Simulation summary

Q: What does r²SCAN+rVV10 give for SbH3 adsorbed on hydroxylated α-Al2O3(0001), with 15.3 bridging OH per nm² (coverage 0.73 per nm², intact)?
A: The deformation energy of the surface is 0.01 eV, the adsorbate distortion energy is 0.00 eV, the interaction energy of the deformed adsorbate and surface is -0.42 eV, the nonlocal correlation contribution to the adsorption energy (dispersion) is -0.19 eV, the ΔZPE of adsorption is 0.04 eV and the maximum harmonic frequency of the adsorbate is 1951 cm-1.